Computed values

* HfZrO4 (No. 2), tantalum on the zirconium site, atomically ordered alloy: r2SCAN Bader charge of the Ta atom (defect charge +1) 3.04 e, Bader charge of the Ta atom (defect charge 0) 2.67 e, Bader charge of the Ta atom (defect charge -1) 2.31 e